Computed values

At the DFT-PBEsol level, Rb2LiIrBr6 [P-3m1, #164] (biaxially strained by +1.2% in the (11-20) plane) shows a strain energy of 0.635 meV per atom and an average in-plane stress (tensile positive) of 0.279 GPa.

According to EAM (force field), purple plague (AuAl2) [Fm-3m] (-0.5% biaxial strain in the (111) plane) has a strain energy of -1.283 meV per atom and an average in-plane stress (tensile positive) of 1.593 GPa.

At the rev-vdW-DF2 level, SnS [Cmc21] (-4.5% biaxial strain in the (001) plane) shows a strain energy of 19.84 meV per atom and an average in-plane stress (tensile positive) of -2.912 GPa.

According to DFT-PBEsol, Mg2CdZnO4 [P-4m2] (+1% uniaxial strain along [001], other dimensions held) has a strain energy of 0.432 meV per atom and a tension-positive uniaxial stress of 1.377 GPa.

According to non-SCC DFTB (tight binding), β-cristobalite silica [I-42d, #122] (uniaxial ε_[110] = +2%, ε_⊥ = 0) has a strain energy of 0.985 meV per atom and a tension-positive uniaxial stress of 1.119 GPa.

At the PET-MAD-S 1.6 (machine-learned potential) level, CdSn2Se2Te [P3m1, #156] (biaxially strained by +3% in the (0001) plane) shows a strain energy of 11.05 meV per atom and an average in-plane stress (tensile positive) of 2.107 GPa.

At the DFT (r2SCAN) level, 2H-zinc selenide (-0.5% [11-20] uniaxial strain) shows a strain energy of 0.144 meV per atom and a tension-positive uniaxial stress of -0.407 GPa.

According to vdW-DF, B3 magnesium telluride (+1.2% [110] uniaxial strain) has a strain energy of 0.624 meV per atom and a tension-positive uniaxial stress of 0.432 GPa.